(110)-oriented BaAg2SiSe2Te2 surface (Fmm2, orthorhombic), 14.5 Å thick layer
functional: HISS
E_vac − E_CBM: 3.67 eV